Calculated properties

[GGA-PBEsol] HfWC (P3m1, trigonal), (11-20) face, film thickness 7.7 Å: calculated band gap = 0.00 eV
[r2SCAN meta-GGA] cubic dititanium carbide, (0 0 1) face, film thickness 6.5 Å: calculated band gap = 0.00 eV
[GGA-PBE] NbMoS₄ (C2/m, monoclinic): calculated band gap = 0.00 eV
[vdW-DF-cx] platinum digermanide (Pnnm, orthorhombic): calculated band gap = 0.00 eV; vs measured: band gap = 0 eV (metallic, no gap)
[HSE06 hybrid DFT] 3C-gallium phosphide: calculated band gap = 2.32 eV; vs measured: band gap = 2.35 eV (zincblende, 0 K)
[HSE06@PBE] BaSrOI2 (Ima2): calculated band gap = 4.31 eV
[optB88-vdW] Ti₂AgIn (P4mm, tetragonal): calculated band gap = 0.00 eV
[HSEsol] α-germanium telluride (R3m, rhombohedral), (11-20) face, film thickness 4.2 Å: calculated band gap = 0.97 eV; vs measured: bulk GeTe (R3m): optical gap = 0.5 eV